Computed values

[transition-state theory on ωB97M-V//r2SCAN+rVV10 (no better than guessing on published processes)] Si0.5Ge0.5(100)-(2×1), with one Cl on each dimer atom versus amorphous Al2O3 with 7.2 OH per nm², initial uptake of SiH2Cl2 with no inhibitor, precursor at 10 Pa (remark: r2SCAN+rVV10 missed its lab check on sticking probabilities; first steps on ideal surfaces, not a film's selectivity; one patch of a glass that a learned potential made; the limits are for a further step that takes 1 s or no time; the slab has a lower form; this approach missed its lab check on selectivity; uptake on Al2O3 may be too high; uptake on Cl-terminated SiGe may be too low): lower-bound Δlog₁₀(uptake rate) at 400 °C (Cl-terminated SiGe minus Al2O3) = -26.0, lower-bound Δlog₁₀(uptake rate) at 500 °C (Cl-terminated SiGe minus Al2O3) = -24.8, lower-bound Δlog₁₀(uptake rate) at 600 °C (Cl-terminated SiGe minus Al2O3) = -23.7, upper limit of log10 S at 400 °C (S = uptake rate on Cl-terminated SiGe divided by that on Al2O3) = -13.1, upper limit of log10 S at 500 °C (S = uptake rate on Cl-terminated SiGe divided by that on Al2O3) = -11.8, upper limit of log10 S at 600 °C (S = uptake rate on Cl-terminated SiGe divided by that on Al2O3) = -10.7